Computed values

rev-vdW-DF2 gives hexagonal LuI$_3$ in P6$_3$/m, hexagonal (+1.8% shear strain between [0001] and [11-20]) (remark: doubtful: the differences between the cells may be largely numerical noise or rounding) an average electron effective mass of 0.75 m0.

PBEsol predicts that potassium rubidium lithium telluride (KRb₃Li₄Te₄) in #107 (-1.5% (001) biaxial strain) has an average electron effective mass of 0.23 m0.

rVV10 gives C14H14N4O4 in P-1 (+1.5% biaxial strain in the (100) plane) (remark: doubtful) an average electron effective mass of 4.50 m0.

HSE06 gives monoclinic Cu$_2$SiS$_3$ in Cc, monoclinic (+3% biaxial strain in the (001) plane) an average electron effective mass of 0.25 m0.

PBEsol predicts that rhombohedral La$_2$YAlO$_6$ in R$\bar{3}$, rhombohedral (remark: doubtful) has an average electron effective mass of 2.59 m0.

PBEsol predicts that PbNiC2O6 in R-3m (at 7.5 GPa) (remark: doubtful: two programs disagree under PBEsol) has an average electron effective mass of 1.47 m0.

PBEsol gives orthorhombic Zr$_2$N$_2$Te in Immm, orthorhombic (remark: doubtful: the gap is so narrow that the bands may be inverted) an average electron effective mass of 0.30 m0.

LDA predicts that CBr4 in I-42m (at 3 GPa) has an average electron effective mass of 0.75 m0.

r²SCAN+rVV10 gives triclinic CH$_8$N$_4$O$_4$Te in P$\bar{1}$, triclinic (+2% biaxial strain in the (100) plane, other dimensions held) an average electron effective mass of 0.97 m0.

SCAN predicts that cubic Rb$_2$SeCl$_6$ in Fm$\bar{3}$m, cubic has an average electron effective mass of 0.54 m0.

r²SCAN+D3(BJ) gives PF3 in P63 (at 4 GPa) an average electron effective mass of 1.60 m0.

PBEsol predicts that orthorhombic Nb$_2$MoO$_8$ in Cmm2, orthorhombic (at 7.5 GPa) has an average electron effective mass of 1.15 m0.

AK13 predicts that tetragonal Lu$_2$NbVO$_8$ in I$\bar{4}$m2, tetragonal has an average electron effective mass of 2.01 m0.

PBEsol predicts that orthorhombic HfZr$_2$SiO$_8$ in Pmmn, orthorhombic has an average electron effective mass of 0.94 m0.

LDA predicts that orthorhombic K$_2$MnF$_4$ in Fmmm, orthorhombic (on the lattice of Rb2MnF4) has an average electron effective mass of 0.54 m0.

optB86b-vdW predicts that rhombohedral BiPTe$_3$ in R3m, rhombohedral (remark: doubtful: the gap is so narrow that the bands may be inverted) has an average electron effective mass of 0.11 m0.

PBEsol gives ZnWO4 in P2/c (at 10 GPa) an average electron effective mass of 1.39 m0.

TASK gives RbLi₂BrCl₂ in Immm (-1.6% [010] uniaxial strain) an average electron effective mass of 0.47 m0.

WC gives trigonal MgSnBr$_6$ in P312, trigonal an average electron effective mass of 0.17 m0.

HSE06+D3 gives cubic Ne in Fm$\bar{3}$m, cubic an average electron effective mass of 0.76 m0. As measured, Ne (solid, Fm-3m) has an electron mass of 0.5 m_e (from Wannier series of methyl iodide impurity, impurity absorption spectra).

r²SCAN predicts that Ca4Zn2As2BiSb in Cm has an average electron effective mass of 0.15 m0.

HSE06+D3(BJ) predicts that monoclinic C$_6$H$_4$Br$_2$O$_2$Se in Pc, monoclinic (at 0.5 GPa) has an average electron effective mass of 1.10 m0.

r²SCAN predicts that tetragonal Li$_2$MgCdSb$_2$ in P$\bar{4}$m2, tetragonal (on the lattice of Li2MgCdBi2) has an average electron effective mass of 0.11 m0.

PBEsol predicts that Pb3O4 in P42/mbc (+2% biaxial strain in the (100) plane) has an average electron effective mass of 0.37 m0.